Computed values

Fe2IrO9Sr3 in P-3m1, trigonal was studied in r2SCAN+U shifted to the HSE06 gap, where its refractive index at long wavelengths equals 2.48, its electronic permittivity equals 6.16, its refractive index at 589 nm equals 3.06, its birefringence at long wavelengths equals 0.004, its birefringence at 589 nm equals 0.278 and its onset of direct absorption at 1 per μm equals 2.02 eV. Within r²SCAN, Nd2O6Rb3Sm in C2/m, monoclinic is found to have an electrons per atom (filled shells, O 2p) of 5.0 and a band centre from the valence band top (filled shells, O 2p) of -0.89 eV.